PET-OMat-S (machine-learned potential) run on rhombohedral Si6C in R3m, uniaxially strained by -2.25% along [11-20] finished: strain energy per atom = 4.136 meV atom⁻¹, uniaxial stress (tension positive) = -3.318 GPa
PBE+D3(BJ) run on trigonal InCu2AlO4 in P-3m1, (0001) in-plane biaxial strain of -1.6% finished: strain energy per atom = 4.388 meV atom⁻¹, average in-plane normal stress (+ tensile, − compressive) = -3.804 GPa
PBE run on monoclinic Si7Ge4Sn3 in Cm, (010)-plane biaxial strain: +3.6%, cell clamped out of plane finished: strain energy per atom = 28.57 meV atom⁻¹, average in-plane normal stress (+ tensile, − compressive) = 4.879 GPa
PBEsol run on monoclinic ordered CaBr1.5Cl0.5 in Pm, uniaxially strained by +2.4% along [001] finished: strain energy per atom = 0.851 meV atom⁻¹, uniaxial stress (tension positive) = 0.404 GPa
PBE run on tetragonal ordered Mo0.5W0.5O3 in P4/mmm, (001)-plane biaxial strain: +1.5%, cell clamped out of plane finished: strain energy per atom = 10.94 meV atom⁻¹, average in-plane normal stress (+ tensile, − compressive) = 8.386 GPa
rigid-ion Morse (force field) run on tetragonal tin(IV) oxide in I4/m, [001] axis strained by +1.6%, remaining dimensions unchanged finished: strain energy per atom = 3.679 meV atom⁻¹, uniaxial stress (tension positive) = 4.829 GPa
REBO (force field) run on moly disulfide, freestanding sheet, under an in-plane biaxial strain of +2.4% finished: strain energy per atom = 19.97 meV atom⁻¹, mean in-plane 2D stress (positive = tensile) = 4.398 N/m
PET-MAD-S 1.6 (machine-learned potential) run on orthorhombic tridymite (SiO2) in C2221, +2.4% biaxial strain in the (001) plane finished: strain energy per atom = 3.337 meV atom⁻¹, average in-plane normal stress (+ tensile, − compressive) = 1.612 GPa
PBEsol run on Zn3S2Se in Imm2, -2% biaxial strain in the (010) plane finished: strain energy per atom = 7.351 meV atom⁻¹, average in-plane normal stress (+ tensile, − compressive) = -2.784 GPa
LDA run on trigonal SnGe6Pb in P3m1, (0001) in-plane biaxial strain of +0.75% (remark: doubtful) finished: strain energy per atom = 1.080 meV atom⁻¹
PBE run on monoclinic NbTaAsP in Cm, uniaxially strained by +1.2% along [010] finished: strain energy per atom = 1.277 meV atom⁻¹, uniaxial stress (tension positive) = 2.159 GPa
PET-OMAD-S (machine-learned potential) run on monoclinic Ge4S2SeTe in Cm, [001] axis strained by +3%, remaining dimensions unchanged finished: strain energy per atom = 4.977 meV atom⁻¹, uniaxial stress (tension positive) = 2.346 GPa
r²SCAN+D4 run on monoclinic antimony(III) bromide in C2/m, uniaxially strained by -0.8% along [100] finished: strain energy per atom = 0.188 meV atom⁻¹, uniaxial stress (tension positive) = -0.173 GPa
PBE run on tetragonal InSc2Y2N5 in I4mm, (001) in-plane biaxial strain of -1% finished: strain energy per atom = 2.526 meV atom⁻¹, average in-plane normal stress (+ tensile, − compressive) = -2.982 GPa
MACE-MPA-0 (machine-learned potential) run on gallium monoarsenide, (110) in-plane biaxial strain of +0.75% finished: strain energy per atom = 1.063 meV atom⁻¹, average in-plane normal stress (+ tensile, − compressive) = 0.948 GPa
CHGNet 0.3.0 (machine-learned potential) run on orthorhombic TiWO4 in Cmmm, uniaxially strained by +2.4% along [010] (remark: doubtful: it relaxed to a cell whose proportions differ from the given one's by over 8%) finished: strain energy per atom = 3.223 meV atom⁻¹, uniaxial stress (tension positive) = 4.128 GPa